DFT results

crystal & symmetry & case & method & result \\
\hline
BiCd$_{2}$Cl & P$\bar{6}$m2, hexagonal & - & RPBE & average DOS within approximately ±0.2 eV of the Fermi level 0.292 states/eV per atom; ⟨v$_{F}$⟩ 4.600 10⁵ m/s \\
ZrTiO$_{4}$ (zirconium titanate) & Cm, monoclinic & +3% biaxial strain in the (001) plane & DFT (LDA) & m$_{h}$* (harmonic average over directions) 1.455 m_e \\